Within r2SCAN+rVV10, R-3m NaInSe2(01-12) on P63/mmc MoTe2(0001) is found to have a work of separation (WoS) of 0.182 J/m², a smallest cross-interface atomic separation of 3.49 Å and an interfacial dipole shift of -0.0527 eV.

Within r2SCAN+rVV10, a Hf<sub>5</sub>Al<sub>3</sub>N(10-10) [P6<sub>3</sub>/mcm]/ZrMo<sub>2</sub>(100) [Fd-3m] junction is found to have a work of separation (WoS) of 4.24 J/m², a smallest cross-interface atomic separation of 2.51 Å and a work function of Hf<sub>5</sub>Al<sub>3</sub>N minus that of ZrMo<sub>2</sub> of 0.868 eV.

CdBr2 on In2Se3-oct was studied in r2SCAN+rVV10 with HSE06 band edges, where its conduction band offset (CdBr<sub>2</sub> relative to In<sub>2</sub>Se<sub>3</sub>-oct) equals 1.86 eV.

Within r²SCAN, Lu/Cd<sub>2</sub>SeTe(110) is found to have an interfacial energy of -2.75 J/m².